First-principles data

Formula	System	Functional	Remark	Result
initially clean asymmetric-dimer Si(100)-p(2×2) with HCl added to a coverage of 6.8 × 10¹⁴ cm⁻²	recoil ejection of SiCl3 from the surface, SiCl3 recoiling as a unit along the outward normal, bound to the surface by 1 Si–Si bond, its Si initially 1.03 Å below the uppermost atom, 1.18 nm² supercell at 0 K	r2SCAN molecular dynamics	not checked against measurements	kinetic energy left in the outward centre-of-mass motion of SiCl3 once free of the surface, estimated for a recoil of 4.343 eV 0.03 eV
Si0.5Ge0.5(100)-(2×1), with one H on each dimer atom, then modified (added HCl: 3.3 per nm²)	recoil ejection of SiCl3 from the surface, kick along the outward normal to the group SiCl3 as a whole, which has 1 Si-Ge bond to the surface and whose Si lies 1.19 Å below the highest atom, 1.22 nm² cell at 0 K	r2SCAN molecular dynamics	not checked against measurements	kinetic energy left in the outward centre-of-mass motion of SiCl3 once free of the surface, estimated for a recoil of 4.139 eV 0.21 eV